Computed values

r2SCAN+rVV10 predicts that the (111) face of PbTe3 in P4/mmm, no. 123 (terminated by PbTe over 2 Te) has a work function of 4.3 eV. r2SCAN gives the (111) surface of Mn2FeSi in F-43m (ending in Mn over Si) a work function of 2.9 eV. r2SCAN predicts that the (111) face of L21 ZnNi2Ge (terminated by Zn over Ni) has a work function of 4.2 eV. r2SCAN+rVV10 predicts that the (001) face of BiBa6Se4 in Cmcm, no. 63 (terminated by BaBi over Ba) has a work function of 2.4 eV. r2SCAN predicts that the (10-2) surface of CuV3O8 in P-1 (ending in O over O) has a work function of 6.4 eV. r2SCAN predicts that the (101) face of Mg12Ba in I4/mmm, no. 139 (terminated by Mg over Mg and 4 Mg) has a work function of 3.6 eV. r2SCAN gives the (100) face of Al16Ru7Zr6 in Fm-3m, no. 225 (terminated by 4 Al over Zr) a work function of 4.1 eV. r2SCAN gives the (10-10) surface of La7Pt3 in P63mc (ending in La over 2 La) a work function of 2.6 eV. r2SCAN gives the (011) face of V3La5O7S6 in Pmmn, no. 59 (terminated by S over O (out of OS), V (out of VO), a half-occupied layer of La, O (out of VO), LaOS, S (out of OS) and O) a work function of 4.8 eV. r2SCAN predicts that the (001) face of Co2CaP2 in I4/mmm, no. 139 (terminated by P over 2 Co) has a work function of 5.1 eV. r2SCAN gives the (001) face of V5La4Si4O22 in C2/m, no. 12 (terminated by a half-occupied layer of O over 2 O and 2 La) a work function of 5.8 eV. r2SCAN gives the (101) face of Mn2CrGeC in I4/mcm, no. 140 (terminated by Mn over CrGe, Mn and C) a work function of 4.4 eV. r2SCAN gives the (10-11) face of CaCu5-type Pt5Sr (terminated by a half-occupied layer of Pt over Pt and Pt) a work function of 5.0 eV. r2SCAN+rVV10 gives the (101) face of Bi2AuLa in P4/nmm, no. 129 (terminated by Bi over AuBi) a work function of 4.1 eV. r2SCAN gives the (101) face of Ir2NbTiLa in I-4m2, no. 119 (terminated by a half-occupied layer of La over Nb) a work function of 3.0 eV. r2SCAN gives the (010) face of Pt5Ti3 in Ibam, no. 72 (terminated by a half-occupied layer of Pt over a half-occupied layer of Pt and Ti) a work function of 4.5 eV. r2SCAN gives the (10-11) surface of ZnMoN2 in P63mc (ending in N over N and ZnN) a work function of 5.1 eV. r2SCAN predicts that the (001) face of Al2ZrSc in P4/mmm, no. 123 (terminated by Sc over Al) has a work function of 3.8 eV. r2SCAN gives the (100) face of Ir2Sm5 in C2/c, no. 15 (terminated by Sm over Ir) a work function of 2.7 eV. r2SCAN gives the (10-11) face of Al7Au3Nd in R-3c, no. 167 (terminated by Al over AuAl and Al) a work function of 4.3 eV. r2SCAN gives the (011) face of Y8Si11 in Imm2, no. 44 (terminated by YSi over Si) a work function of 3.4 eV. r2SCAN gives the (0001) face of tungsten tetraboride (WB4) in P6_3/mmc, no. 194 (terminated by B over B and W) a work function of 4.9 eV. r2SCAN gives the (10-11) face of Zr3CN2 in P-3m1, no. 164 (terminated by a half-occupied layer of Zr over N, Zr and C) a work function of 2.6 eV. r2SCAN gives the (001) face of TiAsSe in Immm, no. 71 (terminated by Se over Ti) a work function of 5.6 eV. r2SCAN predicts that the (100) face of Ga4Pt2MgSc in Amm2, no. 38 (terminated by Ga over ScPt) has a work function of 4.3 eV. r2SCAN gives the (20-1) surface of Gd2AlGe2 in C2/c (ending in Gd over Ge) a work function of 3.5 eV. r2SCAN gives the (11-21) face of SnIrZr in P-62m, no. 189 (terminated by Ir over Sn) a work function of 4.5 eV. r2SCAN+rVV10 gives the (001) face of Y6Se5 in C2/m, no. 12 (terminated by 3 Y over 3 Se) a work function of 3.8 eV. r2SCAN predicts that the (100) face of WTi in Fd-3m, no. 227 (terminated by WTi over WTi) has a work function of 3.7 eV. r2SCAN predicts that the (111) face of RhMgDy4 in F-43m, no. 216 (terminated by 3 Dy over Mg3Rh) has a work function of 3.4 eV. r2SCAN gives the (001) face of Al8Au4CaSi in P4mm, no. 99 (terminated by a half-occupied layer of Ca over Si) a work function of 3.0 eV. r2SCAN predicts that the (111) surface of Pd2ZrGa in Fm-3m (ending in half a plane of Ga over Pd) has a work function of 4.7 eV.